Computed values

According to LDA, ZrNb3Mn4Si4 (P-62m, no. 189) has a density of 7.24 g/cm³, an energy above competing phases of 14 meV/atom and a states at Fermi level of 0.55 per eV per atom.

According to r2SCAN+U, strontium manganese trioxide (SrMnO3) (P63/mmc, no. 194) has an energy of formation of -2.53 eV/atom.